Task: estimate the PET-OMat-S (machine-learned potential) result for tetragonal RhPd<sub>5</sub> (space group P4/mmm) (under biaxial strain of -3% in the (100) plane, other dimensions fixed).
Answer: energy relative to the unstrained cell 35.05 meV/atom and mean in-plane stress, positive in tension -13.73 GPa

Q: What does r2SCAN+D3(BJ)-ATM give for paraelectric BaAl<sub>2</sub>O<sub>4</sub> (+3.6% shear, axes [1-100] and [0001])?
A: The energy relative to the unstrained cell is 1.993 meV/atom and the shear stress is 1.220 GPa.

Task: estimate the r²SCAN result for orthorhombic ordered Si<sub>0.5</sub>Ge<sub>0.5</sub> (space group Fmmm) ((001) biaxial strain, ε = -1%).
Answer: energy relative to the unstrained cell 2.337 meV/atom and mean in-plane stress, positive in tension -1.593 GPa

Q: What does PET-OMAD-S (machine-learned potential) give for tetragonal WPd<sub>3</sub> (space group I4/mmm) ([110] axis strained uniaxially by +1%)?
A: The energy relative to the unstrained cell is 1.268 meV/atom and the uniaxial stress, positive in tension is 2.658 GPa.

Q: What does r²SCAN give for GaAl3N4 (space group P-43m) (-1.5% biaxial strain in the (111) plane)?
A: The energy relative to the unstrained cell is 8.185 meV/atom and the mean in-plane stress, positive in tension is -8.098 GPa.

Task: estimate the SG4 result for orthorhombic Cs<sub>2</sub>TiSe<sub>3</sub> (space group Cmcm) ((010) biaxial strain, ε = +2%).
Answer: energy relative to the unstrained cell 3.044 meV/atom and mean in-plane stress, positive in tension 0.753 GPa

Q: What does PET-OMAD-S (machine-learned potential) give for rhombohedral ReB<sub>2</sub> (space group R-3m) ((10-10) biaxial strain, ε = +0.8%)?
A: The energy relative to the unstrained cell is 2.072 meV/atom and the mean in-plane stress, positive in tension is 4.832 GPa.

Q: What does EAM (force field) give for orthorhombic Pt<sub>4</sub>AgTiCu<sub>4</sub> (space group Pmmm) ((100) biaxial strain, ε = -3%) (remark: doubtful: it relaxed to a cell whose proportions differ from the given one's by over 8%)?
A: The energy relative to the unstrained cell is 18.46 meV/atom and the mean in-plane stress, positive in tension is -7.096 GPa.

Q: What does DFT-LDA give for rhombohedral GeBi<sub>2</sub>SeTe<sub>3</sub> (space group R3m) ((11-20) biaxial strain, ε = +2.4%)?
A: The energy relative to the unstrained cell is 8.311 meV/atom and the mean in-plane stress, positive in tension is 1.785 GPa.

Q: What does rev-vdW-DF2 give for tetragonal ordered Ga<sub>0.2</sub>Al<sub>0.8</sub>P<sub>0.4</sub>As<sub>0.6</sub> (space group I-4m2) ([110] axis strained uniaxially by +0.75%)?
A: The energy relative to the unstrained cell is 0.299 meV/atom and the uniaxial stress, positive in tension is 0.589 GPa.

Task: estimate the PBEsol+D3(BJ) result for tetragonal ordered In<sub>0.5</sub>Al<sub>0.5</sub>P<sub>0.75</sub>As<sub>0.25</sub> (space group P-4m2) ([110] axis strained uniaxially by +3%).
Answer: energy relative to the unstrained cell 4.422 meV/atom and uniaxial stress, positive in tension 2.162 GPa

Q: What does r²SCAN give for Ruddlesden–Popper Sr3Ti2O7 (space group I4/mmm) (+1.6% biaxial strain in the (001) plane)?
A: The energy relative to the unstrained cell is 6.097 meV/atom and the mean in-plane stress, positive in tension is 4.572 GPa.

Q: What does GGA-PBEsol give for beta-Y<sub>2</sub>Si<sub>2</sub>O<sub>7</sub> (space group C2/m) ((001) biaxial strain, ε = -2%)?
A: The energy relative to the unstrained cell is 6.811 meV/atom and the mean in-plane stress, positive in tension is -4.255 GPa.

Q: What does r²SCAN give for orthorhombic FeRu<sub>3</sub>Ga<sub>12</sub> (space group Amm2) ((001) biaxial strain, ε = +1.2%)?
A: The energy relative to the unstrained cell is 3.553 meV/atom and the mean in-plane stress, positive in tension is 2.734 GPa.

Q: What does r2SCAN+rVV10 give for antiperovskite Sr<sub>3</sub>PbO ((110) biaxial strain, ε = -2%)?
A: The energy relative to the unstrained cell is 7.912 meV/atom and the mean in-plane stress, positive in tension is -2.453 GPa.

Q: What does GGA-PBEsol give for Rb2ZnGeSe4 (space group I-42m) (-3% biaxial strain in the (100) plane)?
A: The energy relative to the unstrained cell is 10.18 meV/atom and the mean in-plane stress, positive in tension is -2.075 GPa.

Q: What does WC give for chalcostibite CuSbS2 (space group Pnma) (-2.4% biaxial strain in the (001) plane, other dimensions held)?
A: The energy relative to the unstrained cell is 11.23 meV/atom and the mean in-plane stress, positive in tension is -3.887 GPa.

Q: What does GGA-PBEsol give for cubic ZnTe (+1.5% shear, axes [110] and [001])?
A: The energy relative to the unstrained cell is 0.626 meV/atom and the shear stress is 0.486 GPa.

Task: estimate the GGA-PBEsol result for Ca4MgTe5 (space group Immm) (+2% biaxial strain in the (001) plane).
Answer: energy relative to the unstrained cell 6.011 meV/atom and mean in-plane stress, positive in tension 1.556 GPa

Q: What does GGA-PBEsol give for monoclinic RbCdClBr<sub>2</sub> (space group P2<sub>1</sub>/m) ((001) biaxial strain, ε = -1.5%)?
A: The energy relative to the unstrained cell is 0.992 meV/atom and the mean in-plane stress, positive in tension is -0.330 GPa.

Q: What does GGA-PBEsol give for trigonal Ni<sub>2</sub>In<sub>3</sub> (space group P-3m1) ((11-20) biaxial strain, ε = +2%) (remark: doubtful)?
A: The energy relative to the unstrained cell is 7.626 meV/atom.

Task: estimate the r²SCAN result for scheelite LuVO<sub>4</sub> ((110) biaxial strain, ε = +1%).
Answer: energy relative to the unstrained cell 1.731 meV/atom and mean in-plane stress, positive in tension 2.450 GPa

Task: estimate the r²SCAN result for monoclinic ordered Cs<sub>0.5</sub>K<sub>0.5</sub>BeBr<sub>3</sub> (space group Cm) ((100) biaxial strain, ε = +1.5%).
Answer: energy relative to the unstrained cell 1.574 meV/atom and mean in-plane stress, positive in tension 0.493 GPa

Q: What does rigid-ion Morse (force field) give for SrZnO2 (space group R-3m) (-2.4% biaxial strain in the (0001) plane) (remark: doubtful: it relaxed to a cell whose proportions differ from the given one's by over 8%)?
A: The energy relative to the unstrained cell is 4.827 meV/atom and the mean in-plane stress, positive in tension is -1.706 GPa.